* Ca6N2Te3 [R-3c], at 600 K: r2SCAN+rVV10 median free path (heat carriers) 16 nm, median speed (heat carriers) 2.7 km/s, median lifetime (heat carriers) 5.2 ps
* cubic spinel ZnIn2O4, absolute temperature 300 K: r2SCAN meta-GGA median free path (heat carriers) 120 nm, median speed (heat carriers) 2.9 km/s, median lifetime (heat carriers) 39 ps
* SbO(AsO4) [No. 19], absolute temperature 300 K: r2SCAN meta-GGA median free path (heat carriers) 56 nm, median speed (heat carriers) 2.9 km/s, median lifetime (heat carriers) 18 ps
* calcium zinc molybdenum oxide Ca2ZnMoO6 [No. 14], absolute temperature 300 K: r2SCAN meta-GGA median free path (heat carriers) 15 nm, median speed (heat carriers) 3.2 km/s, median lifetime (heat carriers) 3.8 ps
* strontium gold arsenide Sr2AuAs [No. 225], absolute temperature 300 K: r2SCAN+rVV10 median free path (heat carriers) 4.1 nm, median speed (heat carriers) 1.8 km/s, median lifetime (heat carriers) 2.4 ps
* PtSi3P2 [No. 1], absolute temperature 600 K: r2SCAN meta-GGA median free path (heat carriers) 170 nm, median speed (heat carriers) 3.6 km/s, median lifetime (heat carriers) 43 ps
* CuCr5Se8 [F-43m], at 300 K: r2SCAN meta-GGA median free path (heat carriers) 53 nm, median speed (heat carriers) 2.2 km/s, median lifetime (heat carriers) 22 ps
* platinum gold fluoride PtAu2F8 [No. 2], absolute temperature 300 K: r2SCAN+rVV10 median free path (heat carriers) 11 nm, median speed (heat carriers) 1.7 km/s, median lifetime (heat carriers) 6.3 ps
* BaMg2(AsO4)2 [No. 148], absolute temperature 600 K: r2SCAN meta-GGA median free path (heat carriers) 4.0 nm, median speed (heat carriers) 2.6 km/s, median lifetime (heat carriers) 1.4 ps
* potassium sulfide K2S [No. 225], absolute temperature 300 K: r2SCAN+rVV10 median free path (heat carriers) 26 nm, median speed (heat carriers) 2.3 km/s, median lifetime (heat carriers) 8.9 ps
* yttrium manganese scandium sulfide Y2MnScS6 [No. 14], absolute temperature 600 K: r2SCAN meta-GGA median free path (heat carriers) 5.5 nm, median speed (heat carriers) 2.5 km/s, median lifetime (heat carriers) 2.0 ps
* SiAs4Se8 [No. 216], absolute temperature 300 K: r2SCAN+rVV10 median free path (heat carriers) 15 nm, median speed (heat carriers) 1.5 km/s, median lifetime (heat carriers) 8.3 ps
* yttrium rhodium oxide YRhO3 [No. 62], absolute temperature 600 K: r2SCAN meta-GGA median free path (heat carriers) 6.5 nm, median speed (heat carriers) 3.2 km/s, median lifetime (heat carriers) 1.7 ps
* RbEu(SO4)2 [No. 15], absolute temperature 600 K: r2SCAN meta-GGA median free path (heat carriers) 4.8 nm, median speed (heat carriers) 1.9 km/s, median lifetime (heat carriers) 2.5 ps
* KCuGaF6 [P21/c], at 300 K: r2SCAN meta-GGA median free path (heat carriers) 3.0 nm, median speed (heat carriers) 2.1 km/s, median lifetime (heat carriers) 1.4 ps
* bismuth gold oxide BiAuO2 [No. 11], absolute temperature 600 K: r2SCAN+rVV10 median free path (heat carriers) 19 nm, median speed (heat carriers) 1.8 km/s, median lifetime (heat carriers) 10 ps